hexagonal Ta$_{2}$AlC (P6$_{3}$/mmc), Ag hopping between interstitial positions by r²SCAN -> transition-state silver magnetic moment 0 Bohr magnetons, relaxation volume at the saddle point 14.9 Å3, d$_{min}$(Ag-Al) at the TS 2.32 Å, d$_{min}$(Ag-Ta) at the TS 2.64 Å